Calculated properties

[optB88-vdW on rev-vdW-DF2 geometries] Mo(110) (clean surface), ordered monolayer of the sulfonic acid C18H38O3S (R-SO3H → RSO3* + ½ H2, R = octadecyl), 4.77 molecules per square nanometre, with 1 in the computational cell (remark: this kind of calculation missed its lab check; such changes were mostly too negative; noisy by about 0.05 eV): ΔWF upon coating = -3.04 eV
[B2GP-PLYP-D3(BJ)//ωB97X-D3(BJ)] reaction MoHF4(g) → MoHF3(g) + F(g) (remark: not checked against measurements): bond dissociation energy D_0 = 3.83 eV
[a collision-limit estimate on r2SCAN-D4//PBE0-D3(BJ) with Lindemann falloff] the gas-phase reaction CuF → Cu + F (remark: not checked against measurements): log₁₀ kub (s⁻¹), upper bound at T = 300 °C and p(N2) = 100 Pa = -30.5
[r2SCAN+rVV10] rutile TiO2 with 1 Sn for Ti in 8 formula units, (110) film clamped to the lattice of MoO2, space group Cm (remark: not checked against measurements): ECN of Sn = 5.9, maximum atomic displacement of Sn relative to its ideal position = 0.03 Å, maximum atomic displacement of O relative to its ideal position = 0.11 Å
[ωB97X-D3(BJ)] gaseous RuFCl2⁻, quintet, anion of: dichlorofluororuthenium: harmonic normal-mode frequency no. 1 of 6 counted from the lowest = 62 cm-1, harmonic normal-mode frequency no. 2 of 6 counted from the lowest = 82 cm-1, harmonic normal-mode frequency no. 3 of 6 counted from the lowest = 98 cm-1, harmonic normal-mode frequency no. 4 of 6 counted from the lowest = 294 cm-1, harmonic normal-mode frequency no. 5 of 6 counted from the lowest = 308 cm-1, harmonic normal-mode frequency no. 6 of 6 counted from the lowest = 502 cm-1
[PBEsol + Boltzmann transport with a constant mean free path] Zr5Sn3Se (P63/mcm), r2SCAN-relaxed structure (remark: the same calculation in r2SCAN missed its lab check; the mean Hall coefficient's sign depends on the scattering that is assumed; so anisotropic that a polycrystal's value can lie far from the mean): weak-field ordinary Hall coefficient at 295 K with the magnetic field along the a axis = 1.58 ×10⁻¹⁰ m³/C, low-field ordinary Hall coeff. (295 K, B ∥ c, n-type negative) = -2.84 ×10⁻¹⁰ m³/C, orientation-averaged normal Hall coefficient at 295 K (low field, negative for n-type conduction) = 0.104 ×10⁻¹⁰ m³/C
[rev-vdW-DF2] Si(CH3)3(OC(CH3)(CHC(CH3)(O)))/Cu(111) (remark: this method missed its lab check): energy of adsorption (negative = exothermic) = -1.04 eV, formation energy relative to CH4(g), H2O(g), SiH4(g) and H2(g) = 4.66 eV
[r2SCAN + transition-state theory] an O vacancy in amorphous In-Ga-Zn oxide (In:Ga:Zn = 1:2:1), 171-atom sample no. 2 (remark: a learned potential made the glass; not checked against measurements; corrected for the glass's own relaxation): log₁₀ Dq (cm² s⁻¹), q = +2, at 100 °C = -18.8, log₁₀ Dq (cm² s⁻¹), q = +2, at 200 °C = -15.3, log₁₀ Dq (cm² s⁻¹), q = +2, at 300 °C = -13.1, log₁₀ Dq (cm² s⁻¹), q = +2, at 400 °C = -11.6
[r2SCAN+rVV10//rev-vdW-DF2] SiH/PtSi(011), Si-terminated (axes b < a < c), lateral cell area: 1.58 nm² (remark: not checked against measurements): E_form per adsorbate (mean, 0.6 nm⁻², reference states SiH4(g), H2(g)) = -0.24 eV, E_form per adsorbate (mean, 2.5 nm⁻², reference states SiH4(g), H2(g)) = -0.50 eV, E_form per adsorbate (mean, 5.1 nm⁻², reference states SiH4(g), H2(g)) = -0.48 eV, E_form per adsorbate (mean, 7.6 nm⁻², reference states SiH4(g), H2(g)) = -0.47 eV, E_form per adsorbate (mean, 10.1 nm⁻², reference states SiH4(g), H2(g)) = -0.46 eV, E_form per adsorbate (mean, 11.4 nm⁻², reference states SiH4(g), H2(g)) = -0.38 eV
[one-shot HSE06 on r2SCAN+rVV10 orbitals and geometries] a free-standing (-101) film of 12 cation layers cut from monoclinic (P21/c) ZrO2, bare (remark: not checked against measurements; the k-mesh can miss a band edge): mean electron affinity χ of the two faces, referenced to the bulk conduction band minimum = 1.96 eV
[HSE06 on r2SCAN+rVV10 geometries] Pca2₁ ZrO2 with 6.25% Sc on cation sites, compensated by vacancies on 1.56% of O sites, (001) film, in-plane biaxial strain 0%, a single quasi-random Zr30Sc2O63 configuration, best (lowest) unconstrained path found for reversing P in 32 f.u.: theoretical VBM–CBM gap (at the transition state) = 5.14 eV
[r2SCAN meta-GGA] amorphous In-Zn mixed oxide with a molar In-to-Zn ratio of 1:2, Zn atom (bonded to 4 O; 2.54 Å from the defect) at an O vacancy (charge 0; the missing O was bonded to 2 In and 3 Zn; nearest metals Zn at 2.0 Å, In at 2.0 Å, Zn at 2.1 Å, In at 2.2 Å and Zn at 2.5 Å) (remark: such values missed their lab check; a learned potential made the glass; it may ionize in a larger cell): zinc-67 quadrupolar coupling C_Q = 14.2 MHz, EFG asymmetry parameter η = 0.73
[a collision-limit estimate on ωB97M(2)//PBE0-D3(BJ)] gas-phase reaction P(SiH3)Cl2 → PCl2 + SiH3 (remark: not checked against measurements): upper-bound log10 k(p→∞) at 200 °C, with k in s⁻¹ = -10.1, upper-bound log10 k(p→∞) at 300 °C, with k in s⁻¹ = -5.2, upper-bound log10 k(p→∞) at 400 °C, with k in s⁻¹ = -1.8
[rev-vdW-DF2] SiH2Br adsorbed on the (110) facet of Mo3Si with Si as the terminating layer (remark: this method missed its lab check): energy of formation from SiH4(g), HBr(g) and H2(g) = -2.06 eV
[r2SCAN+rVV10] Ti single atom on defective free-standing 1H-MoTe2 monolayer with one missing Mo atom, adatom at its adsorption site, supercell with 62 sheet atoms: HOMO energy relative to the vacuum level on the atom's side = -4.44 eV, E_LUMO − E_vac (atom side) = -3.99 eV
[rev-vdW-DF2] CH2C adsorbed on the Ru(0001) surface: closest C(ads)–Ru(surf) contact = 2.01 Å, C-C bond length of the adsorbed species = 1.41 Å, r(C–H) within the adsorbate = 1.09 Å